According to DFT-r2SCAN, rhombohedral Rb$_{4}$Ta$_{3}$SbO$_{12}$ [R3m, no. 160] has a magnetic moment per atom of 0.00 μ_B/atom.